{"formula": "Tl3InSb2Se6", "sg": "C2/m, no. 12", "xc": "r2SCAN+rVV10", "number of 5s electrons per antimony atom in filled states": 1.9, "VBM-referenced center of mass of the occupied Sb 5s partial DOS [eV]": -8.16, "number of 5p electrons per antimony atom in filled states": 2.4, "number of 4p electrons per selenium atom in filled states": 4.5, "VBM-referenced center of mass of the occupied Se 4p partial DOS [eV]": -2.64}
{"formula": "Cs2LiInBi2", "sg": "Ibam, no. 72", "xc": "r2SCAN shifted to the HSE06 gap + SOC", "refractive index na at 589 nm": 2.94, "refractive index n along [010] at λ = 589 nm": 3.06, "real part of the refractive index for E ∥ c at 589 nm": 3.14}
{"formula": "B5H9", "sg": "I4mm, no. 107", "xc": "r2SCAN+rVV10", "electron effective mass [m₀]": 1.10}
{"formula": "Fe3PtAs8", "sg": "P2/m, no. 10", "xc": "r2SCAN", "free-carrier plasma frequency [eV]": 2.40, "Fermi-surface rms average of vF [×10⁵ m/s]": 4.50, "interconnect figure of merit ρλ [×10⁻¹⁶ Ω m²]": 40.5, "lowest free-carrier plasma energy [eV]": 1.31, "largest principal value of ωp [eV]": 3.65, "resistivity scaling figure of merit ρλ for the best axis [×10⁻¹⁶ Ω m²]": 18.5}
{"formula": "Sr2PdCuN", "sg": "P4/mmm, no. 123", "xc": "r2SCAN", "ΔEf [eV atom⁻¹]": -0.50}
{"formula": "Pd4InSb3", "sg": "Imm2, no. 44", "xc": "r2SCAN", "B0 [GPa]": 116}
{"formula": "Sc3NiSi2", "sg": "Pnma, no. 62", "xc": "r2SCAN", "nearest-neighbour Ni–Si distance [angstrom]": 2.33, "nearest-neighbour Sc–Ni distance [angstrom]": 2.62}
{"formula": "Bi2NpO6", "sg": "Pnnm, no. 58", "xc": "r2SCAN", "me*[100] [m₀]": 3.8, "c-axis electron effective mass [m₀]": 7.6, "electron effective mass along b [m₀]": 21}